{"formula": "Pd3Au2Hg2Cd4", "sg": "Cmmm", "xc": "DFT-PBEsol", "formation energy [eV per atom]": -0.26}